First-principles data

Formula & Space group & System & Theory & Result \\
\hline
V2S5 & Pmmn & - & PET-OMat-S (machine-learned potential) & volume per atom 27.3 Å³ per atom \\
ZrPtS4 & P2/m & under biaxial strain of -2% in the (100) plane & PBE+D3(BJ) & hole effective mass (harmonic mean over directions) 0.529 m_0; strain-induced change in total energy 7.734 meV/atom; average in-plane stress (tensile positive) -3.041 GPa \\